Simulation summary

At the RPBE level, a sheet of SnSeS shows a computed band gap of 0.95 eV.

According to HSE06@PBE, PbZrO2Se [P4/mmm] (under 5 GPa pressure) has a computed smallest direct gap of 1.356 eV.

According to PET-OMat-S (machine-learned potential), Co7Ni [Pmm2] has a formation energy of -0.01 eV/atom.

According to PBE+D3, SnGe2 [C2/m] has a volume of 27.9 Å³/atom.

According to r²SCAN, Ba3ZrRu2O9 [P-3m1] has a formation energy of -2.57 eV/atom.

According to MACE-MPA-0 (machine-learned potential), Ca2AuInO4 [P4/mmm] has a volume of 14.5 Å³/atom.

According to GGA-PBEsol, Li2CuSb [Fm-3m] has a formation energy of -0.28 eV/atom.

At the LAK level, B19 WIr [Pmma] (+3.38% shear strain between [001] and [010]) shows a density of states within about 0.2 eV of the Fermi level of 0.577 states/eV per atom and a mean Fermi velocity of 5.889 10⁵ m/s.

According to HSE06@PBE, BiOF [R-3m] (-3.6% biaxial strain in the (0001) plane) has a computed smallest direct gap of 4.395 eV. In experiments on unstrained BiOF (P4/nmm), the band gap is 3.64 eV.

According to GGA-PBEsol, ordered Cd0.5Zn0.5MoO4 [P2] ((100) plane strained biaxially by -0.8%) has a longest distance from Zn to its first shell of neighbours of 2.335 Å and a strain normal to the (100) plane of 0.830 %.

According to PW91, Fe3ZnC [Pm-3m] has a magnetic moment of 0.81 μB/atom.

At the GGA-PBE level, antiperovskite Co4N (under +2.25% shear between [001] and [110]) shows a mean distance to the nearest neighbour of 2.016 Å, a shortest distance from N to its first shell of neighbours of 1.866 Å and a longest distance from N to its first shell of neighbours of 1.866 Å.